Calculated properties

| Formula | Symmetry | System | Functional | Remark | Result |
|---|---|---|---|---|---|
| Fd-3m MgSc<sub>2</sub>S<sub>4</sub> (110) covered by F-43m GaP (110) | - | - | r²SCAN+rVV10 | - | minimum atom–atom distance between film and substrate 2.34 Å |
| tetragonal Zr<sub>4</sub>TiN<sub>5</sub> | #87 | (310) surface plane | r2SCAN | - | vacuum work function 2.21 eV |
| I4<sub>1</sub>/amd Sn (110) covered by P6<sub>3</sub>/mmc Ta<sub>3</sub>AlC<sub>2</sub> (0001), coincidence cell 2 | - | - | r²SCAN+rVV10 | - | W<sub>sep</sub> 3.07 J m⁻²; minimum atom–atom distance between film and substrate 2.85 Å; Φ(Ta<sub>3</sub>AlC<sub>2</sub>) − Φ(Sn) 0.500 eV |
| I4<sub>1</sub>/amd BaCu<sub>2</sub>O<sub>2</sub> (112) covered by Pmmn CuTe (001) | - | - | r²SCAN+rVV10 | this method failed a lab check: work of separation | W<sub>sep</sub> 0.345 J m⁻² |